Calculated properties

Co3In2 (R-3m) | r²SCAN | V/N: 15.4 Å3/atom